First-principles data

At the WC level, ZnTa2O6 (P42/mnm) (+1% biaxial strain in the (100) plane) shows a theoretical electronic band gap of 2.75 eV. Experiment gives unstrained ZnTa2O6 (Pbcn) a band gap of 4.36 eV. At the DFT-PBEsol level, NiIr2Se4 (C2/m) shows a DOS within ~0.2 eV of EF of 0.712 states/eV per atom. According to DFT-HSE06, MoTaY2CSi2 (No. 8) has a theoretical electronic band gap of 0.00 eV. According to DFT-HSE06, Al2BAs3 (No. 44) (+1.5% shear strain between [001] and [100]) has a theoretical direct gap Eg,dir of 1.749 eV. At the MS-PBEl level, SbTeSe4 (No. 15) (+1.5% biaxial strain in the (001) plane) shows a DOS within ~0.4 eV of EF of 0.372 states/eV per atom. According to PET-OMat-S+D3(BJ) (machine-learned potential), MgCaRb2Sb2 (No. 115) has a lowest Γ-point phonon frequency excluding acoustic modes (imaginary reported as negative) of 59.25 cm^-1. According to DFT-PBEsol, Pb4MgSe5 (No. 166) has a theoretical direct gap Eg,dir of 0.255 eV. At the AM05 level, Pb2RuTaO6 (P4/mmm) shows a total magnetic moment per atom of 0.07 Bohr magnetons per atom. According to DFT-PBEsol, ZnPdHf2 (No. 225) (remark: without LO-TO splitting) has a maximum zone-center phonon frequency (no LO-TO splitting) of 160 cm^-1. At the DFT-HSE06 level, ZnTlN3O6 (R3) shows a V/N of 13.1 Å3/atom. According to DFT-r2SCAN, pyrite LiO2 has a unit-cell edge length a of 4.771 Å, a D_calc of 2.382 g/cm3 and an average nearest-neighbor distance ⟨dNN⟩ of 1.585 Å. At the MACE-MPA-0 (machine-learned potential) level, Mo2RhPt (Cmmm) shows an enthalpy of formation of -0.23 eV atom⁻¹.